Calculated properties

a 3-atom Al cluster on TiN(111), with a full layer of O in the places of the next N, unreacted with the surface by r2SCAN+rVV10 (remark: this method missed its lab check; an idealized termination) -> energy of the heaped or upright form less the flat-lying form 0.37 eV
amorphous 4:2:3 indium-gallium-zinc oxide, In atom (bonded to 6 O at 2.15 to 2.25 Å), defect-free, quenched sample 3 by HSE06 on r2SCAN geometries (remark: such values missed their lab check, which had only other elements; a learned potential made the glass; the sign means little, as η is near 1) -> quadrupole coupling constant C_Q of ¹¹⁵In -90 MHz
the second intermediate in the aqueous cleavage of the Si-N bond of Si(OH)3-N(SiH3)2 (a cluster model of silicon nitride) by HF with acetic acid, 3 further explicit waters, etchant at 1 mol/L, its parts already together, associative path; at this point: adduct by B3LYP-D4/C-PCM -> length of the Si–N bond to the leaving group 1.976 Å, Si-F bond length (entering group) 1.741 Å, angle between the newly bound group and the leaving group at the reaction center 177 deg
amorphous SiO2 with 4.1 OH per nm², band of the O-H stretch of OH bonded to Si (2 modes per cell) at the reacting site before the step O-H* + SiMe3(NMe2) → O-SiMe2(NMe2)* + CH4, 1.5 nm² cell by PBEsol (remark: one small patch, and a learned potential made the glass) -> ⟨d⟩ of the stretching bonds 0.970 Å
gaseous HfCpMe2⁻, singlet, anion of: (cyclopentadienyl)dimethylhafnium by ωB97M-V//ωB97X-D3(BJ) -> ΔE_elec(triplet − singlet) 0.31 eV
interstitial O2 in amorphous In-Zn-O (In:Zn = 5:1), at a site beside a void where it rests at charge 0 as a triplet O2 molecule, with O bonded to In at 2.64 Å, and O bonded to In at 2.47 Å by HSE06 (remark: a learned potential made the glass; not checked against measurements, and a related check on crystals missed; one site in one model; includes a lasting rearrangement of the glass) -> effective correlation energy U 0.67 eV
(2×1) phase of Cl-covered Si(001), reaction H(g) + Cl* → HCl(g) (abstraction by a radical) at a surface Ge atom next to Si, 2.36 nm² cell by transition-state theory on RPBE//r2SCAN+rVV10 (remark: r2SCAN+rVV10 missed its lab check on barriers) -> log10 of the reaction rate per free site in s⁻¹ from the gas at 1 Torr and 400 °C 5.0, log10 of the reaction rate per free site in s⁻¹ from the gas at 1 Torr and 600 °C 5.2, log10 of the reaction rate per free site in s⁻¹ from the gas at 1 Torr and 800 °C 5.4
substitutional nitrogen impurity (N_O) in amorphous InGaZnO4 prepared by melt quenching at 3 K/ps, at an O site originally bonded to Ga at 1.84 Å, Ga at 1.86 Å, In at 2.20 Å by HSE06 (relaxed in HSE06) (remark: a learned potential made the glass; not checked against measurements, and a related check on crystals missed; one site in one model) -> trap depth E_c − E_t (0/−) 1.28 eV, trap level E_t − E_v (0/−) 1.49 eV